Calculated properties

Calculations on Ca3MgO4 (space group Pmmm) with MACE-MPA-0 (machine-learned potential) yield an average volume per atom of 13.1 Å³ per atom.
With hybrid DFT (HSE06), we obtain for La3GeS2 (space group P-3m1) an average volume per atom of 27.3 Å³ per atom.